According to PBEsol+D3(BJ), KCl$_2$ (space group I4/mmm) has a lowest optical-branch frequency at the BZ center (negative for an imaginary mode) of 33.12 cm-1.